Calculated properties

[SCAN] YScGaN3 [Imm2]: hole mass (harmonic mean over directions) = 0.475 m_e
[PBEsol] ordered Sr0.5Ca0.5SnO3 [Fm-3m, No. 225], pressure: 7.5 GPa (remark: doubtful): hole mass (harmonic mean over directions) = 0.964 m_e
[PBE] matlockite-type BrFSr, uniaxial [110] strain of -3%, laterally clamped (remark: doubtful): hole mass (harmonic mean over directions) = 1.167 m_e
[AM05] Cs2N2SZn3 [P6/mmm, No. 191]: hole mass (harmonic mean over directions) = 0.693 m_e
[GLLB-SC] ordered CdS0.25Se0.25Te0.5 [P-42m, No. 111]: hole mass (harmonic mean over directions) = 0.230 m_e
[revPBE] ordered Tl3Si0.5Ge0.5F7 [Cmmm, No. 65], pressure: 6 GPa: hole mass (harmonic mean over directions) = 1.050 m_e
[PBE] copper zinc zirconium sulfide Cu2ZnZrS4 [I-4, No. 82] (remark: doubtful): hole mass (harmonic mean over directions) = 0.880 m_e
[PBE] GeO6Si2 [C222, No. 21] (remark: doubtful): hole mass (harmonic mean over directions) = 2.848 m_e
[SCAN] In2Ga2AlP5 [R3m], at 1 GPa: hole mass (harmonic mean over directions) = 0.252 m_e
[PBEsol+D3] CdClHgP [Pmm2, No. 25], -2.4% (010) biaxial strain (remark: doubtful): hole mass (harmonic mean over directions) = 0.463 m_e
[LDA] MgZn4S4Se [R3m], +1.5% uniaxial strain along [1-100]: hole mass (harmonic mean over directions) = 0.389 m_e, energy relative to the unstrained cell = 1.124 meV/atom, uniaxial stress, positive in tension = 1.303 GPa
[PBEsol] F2FeO2Sb [C2/c, No. 15], (100) biaxial strain, ε∥ = +2%, ε⊥ = 0 (remark: doubtful): hole mass (harmonic mean over directions) = 1.003 m_e
[PBE] cubic perovskite YAlO3 [Pm-3m]: hole mass (harmonic mean over directions) = 0.741 m_e
[PBE] AlCd3GaO8Sn [Cm, No. 8], -2% (010) biaxial strain (remark: doubtful): hole mass (harmonic mean over directions) = 2.799 m_e
[LDA] sodium silver niobium sulfide NaAg2NbS4 [I-42m, No. 121]: hole mass (harmonic mean over directions) = 0.723 m_e
[PBE] BaO9SnSr2Ti2 [P3m1, No. 156] (remark: doubtful): hole mass (harmonic mean over directions) = 1.152 m_e
[PBE] KSn2Cl5 [I4/mcm], at 4 GPa: hole mass (harmonic mean over directions) = 1.074 m_e
[r2SCAN] half-Heusler PtSnTi [F-43m, No. 216]: hole mass (harmonic mean over directions) = 0.697 m_e
[r2SCAN] yttrium scandium nitride YSc2N3 [C2/c, No. 15]: hole mass (harmonic mean over directions) = 0.362 m_e
[PBEsol] InAl5As6 [Pmm2]: hole mass (harmonic mean over directions) = 0.374 m_e
[LDA] Bi3GeS7Sb [P3m1, No. 156], -3% (0001) biaxial strain (remark: doubtful: the gap is so narrow that the bands may be inverted): hole mass (harmonic mean over directions) = 0.117 m_e
[WC] calcite CaCO3 [R-3c], +0.75% shear strain between [1-100] and [0001] (remark: doubtful): hole mass (harmonic mean over directions) = 2.381 m_e
[PBE] ordered Zr0.5Ti0.5O2 [C2/m, No. 12], +2.4% axial strain in the [010] direction (remark: doubtful): hole mass (harmonic mean over directions) = 2.768 m_e
[PBEsol] Al4AsSb3 [I-42m], -1.2% biaxial strain in the (001) plane: hole mass (harmonic mean over directions) = 0.187 m_e, energy relative to the unstrained cell = 2.228 meV/atom, mean in-plane stress, positive in tension = -1.066 GPa